DFT results

formula & space group & system & theory & result \\
\hline
MgSn4GeO6 & - & two-dimensional structure & DFT (PBEsol) & average nearest-neighbor distance 2.078 Å; separation of the outermost nuclei along the surface normal 2.475 Å; unit-cell parameter a 5.347 Å; lattice parameter b 15.98 Å; average distance from Sn to its 4 nearest neighbors 2.227 Å; average distance from Ge to its 4 nearest neighbors 2.086 Å \\
ThGe2 & Cmcm & (001) surface, 6.0 Å film & r2SCAN meta-GGA & average nearest-neighbor distance 2.700 Å; film thickness (nucleus to nucleus) 4.184 Å; shortest interatomic contact 2.478 Å \\
GaAl2P3 & P3m1 & (11-20)-oriented surface, 7.7 Å film & DFT (PBEsol) & average nearest-neighbor distance 2.333 Å; film thickness (nucleus to nucleus) 6.220 Å; shortest interatomic contact 2.320 Å \\
Nb & - & slab model of the (111) surface, about 10 Å thick, with W for the outermost Nb & DFT (PBE) & average nearest-neighbor distance 2.685 Å; separation of the outermost nuclei along the surface normal 8.671 Å; separation between a replacement atom and the closest atom in the rest of the thin film 2.482 Å \\
InGaAsSb & P3m1 & (11-20)-oriented surface, 8.6 Å film & DFT (PBEsol) & average nearest-neighbor distance 2.556 Å; film thickness (nucleus to nucleus) 7.610 Å; shortest interatomic contact 2.441 Å \\
IrO2 & P42/mnm & (110)-oriented surface, 16.0 Å film & DFT (PBE) & average nearest-neighbor distance 1.972 Å; film thickness (nucleus to nucleus) 15.25 Å; shortest interatomic contact 1.944 Å \\
CdNiTiTe4 & R3m & sheet, 2 layers & rev-vdW-DF2 & average nearest-neighbor distance 2.744 Å; separation of the outermost nuclei along the surface normal 24.57 Å; mean layer spacing 13.87 Å \\
W2S3Se & P21/m & two-dimensional structure, 1 layer & PBE+D3(BJ) & average nearest-neighbor distance 2.429 Å; separation of the outermost nuclei along the surface normal 3.311 Å; unit-cell parameter a 3.189 Å; lattice parameter b 5.517 Å \\